Simulation summary

With PBE+D3(BJ), we obtain for a two-dimensional crystal of rhombohedral BiSbSe2Te (No. 160) (1 monolayer) an electron affinity of 4.66 eV.
Calculations on the (11-20) face of rhombohedral ordered Si0.5Ge0.25Sn0.25 (No. 160) (8.2 Å layer with hydrogen surface passivation) with DFT (LDA) yield an electron affinity of 3.53 eV.
Calculations on the (100) surface of Ga2AlPAs2 (I-4m2) (4.0 Å film) with DFT (PBE) yield an electron affinity of 3.72 eV.
With DFT (PBE), we obtain for the (11-20) face of layered α-LiAlO2 (5.6 Å thick film) an electron affinity of 2.48 eV.
Calculations on the (10-10) face of hexagonal ordered Sn0.25Si0.25Ge0.5 (No. 186) (10.7 Å layer with hydrogen surface passivation) with DFT (PBEsol) yield an electron affinity of 3.96 eV.
With DFT (r2SCAN), we obtain for the (1 0 0) face of orthorhombic ordered In0.5Ga0.5Sb (No. 31) (8.8 Å thick film) an electron affinity of 3.76 eV.
With DFT (r2SCAN), we obtain for a two-dimensional crystal of trigonal WSSe (No. 164) (3 ML) (remark: doubtful) an electron affinity of 4.32 eV.
Calculations on the (11-20) surface of InGaZnO4 (R3m) (8.3 Å film) with DFT (PBEsol) yield an electron affinity of 4.74 eV.
With PBE+D3, we obtain for a two-dimensional crystal of monoclinic Mg2SnBr6 (No. 12) (2 ML) an electron affinity of 3.45 eV.
With DFT (PBEsol), we obtain for the (11-20) surface of CdZnS2 (P3m1) (9.8 Å film) an electron affinity of 4.07 eV.
With optB88-vdW, we obtain for a two-dimensional crystal of monoclinic TiS3 (No. 11) (2 ML) an electron affinity of 5.34 eV.
Calculations on the (11-20) face of rhombohedral GaBP2 (No. 160) (7.0 Å thick film) with DFT (PBE) yield an electron affinity of 4.60 eV.
With DFT (LDA), we obtain for the (10-10) face of trigonal Sc2AlN3 (No. 164) (10.8 Å thick film) an electron affinity of 3.40 eV.
Calculations on the (0 1 0) face of orthorhombic TiRuO4 (No. 65) (6.6 Å thick film) with DFT (r2SCAN) yield an electron affinity of 5.71 eV.
Calculations on a sheet of Hf2SnSO5 with HSE06@PBE (remark: doubtful) yield an electron affinity of 3.93 eV.
With vdW-DF-C09, we obtain for a two-dimensional crystal of tetragonal SiV2MoO10 (No. 81) (2 ML) an electron affinity of 6.57 eV.